Computed values

## fluorinated bixbyite-type Y<sub>2</sub>O<sub>3</sub>(111) with 3.1 F atoms/nm² in bridge sites, O atom (in ClMoO2; bonded to Mo) of reacted MoO2Cl2 (split into ClMoO2 (on O and Y) and Cl (on Y)), coverage 0.52 per nm²
r2SCAN on r2SCAN+rVV10 geometries results
remark: other products may be lower; less sure, as electrons probably drifted into a level that the hole pulls down
final-state Bader charge of O, including the core-hole charge: -0.52 e
increase in the adsorbate's Bader electron population with the core hole (an overestimate of the charge transfer): 0.37

## OH-terminated amorphous HfO<sub>2</sub> (6.7 OH nm⁻²), surface O atom (bonded to H and Hf, and to Ge of the adsorbate; 0.1 Å below the adsorbate-free surface's top heavy atom; one of 2 alike) beside intact adsorbed GeCl4, coverage 0.84 per nm²
r2SCAN on r2SCAN+rVV10 geometries results
remark: one small patch, and a learned potential made the glass; at best metastable, as a reacted form is lower
Q<sub>Bader</sub> of O (ground state): -1.32 e
final-state Bader charge of O, including the core-hole charge: -0.83 e
max–min spread in initial-state O 1s chemical shifts among like atoms: 0.11 eV

## α-cristobalite SiO<sub>2</sub>(101) surface with 4.9 single silanol groups per nm², surface O atom (bonded to H and Si, and to Sr of the adsorbate; 0.4 Å below the adsorbate-free surface's top heavy atom) beside intact adsorbed Sr(C5Me5)2, coverage 0.61 per nm²
r2SCAN on r2SCAN+rVV10 geometries results
remark: at best metastable, as a reacted form is lower
Q<sub>Bader</sub> of O (ground state): -1.50 e
final-state Bader charge of O, including the core-hole charge: -0.88 e

## monoclinic zirconium(IV) oxide (P2<sub>1</sub>/c), Ge<sub>Zr</sub>–N<sub>O</sub>, charge +1, on the O site with 3 Zr at 2.05 to 2.16 Å
r2SCAN results
Bader charge of one O atom 5.2 Å from the defect center: -1.34 e

## clean β-Ga<sub>2</sub>O<sub>3</sub>(010) surface, surface O atom (bonded to 2 Ga, and to Si of the adsorbate; 0.1 Å above the adsorbate-free surface's top heavy atom; O-Ga 1.87 to 2.11 Å, O-adsorbate Si 1.64 Å) beside reacted SiH(NMe2)3 (split into C4H12N2Si (on Ga and O), H (on Ga) and C2H6N (on Ga)), coverage 0.73 per nm²
r2SCAN on r2SCAN+rVV10 geometries results
remark: the surface is metastable, as it has a lower form; other products may be lower
Q<sub>Bader</sub> of O (ground state): -1.48 e
final-state Bader charge of O, including the core-hole charge: -0.87 e

## ordered Hf<sub>0.5</sub>Zr<sub>0.5</sub>O<sub>2</sub> (Pc), C<sub>O</sub>–La<sub>Hf</sub>, polar orthorhombic phase, Hf and Zr in alternate (001) planes, charge +1, on the O site with 2 Hf at 2.12 to 2.24 Å and 2 Zr at 2.15 to 2.26 Å
r2SCAN results
Bader charge of one O atom 4.3 Å from the defect center: -1.32 e
Bader charge of one O atom 4.4 Å from the defect center: -1.31 e
Bader charge of one O atom 4.6 Å from the defect center: -1.30 e
Bader charge of one Zr atom 4.9 Å from the defect center: 2.67 e
Bader charge of one O atom 5.0 Å from the defect center: -1.36 e

## hydroxylated hexagonal La2O3(0001), with 10.0 OH per nm², surface O atom (bonded to H and 2 La, and to Al of the adsorbate; donating an H bond to O; 0.1 Å above the adsorbate-free surface's top heavy atom) beside the adsorbed product of the step O-AlMe(OiPr)* + H2O → O-Al(OH)(OiPr)* + CH4 (earlier: AlMe2(OiPr) monomer binds at O-H and loses Me as CH4), coverage 0.83 per nm²
r2SCAN on r2SCAN+rVV10 geometries results
remark: one of several forms of this termination; the surface is metastable, as it has a lower form; the product may have lower forms
Q<sub>Bader</sub> of O (ground state): -1.49 e

## pristine ruthenium (0001) substrate, O atom (bonded to C and Hf, and to Ru of the surface; one of 3 alike) of intact adsorbed Hf(OtBu)4, coverage 0.63 per nm²
r2SCAN on r2SCAN+rVV10 geometries results
Q<sub>Bader</sub> of O (ground state): -1.18 e
final-state Bader charge of O, including the core-hole charge: -0.74 e
increase in the adsorbate's Bader electron population with the core hole (an overestimate of the charge transfer): 0.58
max–min spread in initial-state O 1s chemical shifts among like atoms: 0.13 eV

## m-HfO<sub>2</sub>(001) between two Ti<sub>3</sub>AlC(001) contacts, O atom (bonded to 2 Hf at 1.97 to 2.04 Å and 1 La at 2.41 Å; bonded to the added La; 2.7 Å into the monoclinic HfO2(001) from the electrode's outer plane) at La on Ti's site (0.5 Å outside the electrode's outer plane) in a stack
r2SCAN results
remark: one small model of the interface; atoms move off their sites; the stack's own moments are left out
topological (Bader) charge of O in the ground state: -1.37 e
electron gain Δn at the core-hole site (bands within ~1 eV of E<sub>F</sub>): 0.00

## alpha-aluminum(III) oxide, Ge<sub>Al</sub>–Y<sub>Al</sub>, charge -1
r2SCAN results
Bader charge of one O atom 1.2 Å from the defect center: -1.53 e
Bader charge of one O atom 2.0 Å from the defect center: -1.62 e
Bader charge of one O atom 2.1 Å from the defect center: -1.63 e
Bader charge of one Al atom 2.3 Å from the defect center: 2.52 e
Bader charge of one Al atom 2.5 Å from the defect center: 2.52 e
Bader charge of one O atom 2.6 Å from the defect center: -1.61 e

## zircon-type hafnium(IV) silicate, P<sub>Si</sub>–v<sub>Si</sub>, charge -3, atom: O with 1 P at 1.54 Å and 2 Hf at 2.19 to 2.40 Å, 1.5 Å from the defect
r2SCAN results
QTAIM atomic charge of O in the ground state: -1.49 e
change in O Bader charge relative to the perfect crystal: -0.01 e

## pristine copper (111) substrate, O atom (in C11H10Co2O5; bonded to C; O-C 1.16 Å; one of 4 alike) of the adsorbed product of the step CCTBA → CO* + C11H10Co2O5* (CCTBA dissociates at its Co-C bond), coverage 1.14 per nm²
r2SCAN on r2SCAN+rVV10 geometries results
remark: the product may have lower forms
Q<sub>Bader</sub> of O (ground state): -1.17 e
final-state Bader charge of O, including the core-hole charge: -0.75 e
increase in the adsorbate's Bader electron population with the core hole (an overestimate of the charge transfer): 0.84
max–min spread in initial-state O 1s chemical shifts among like atoms: 0.32 eV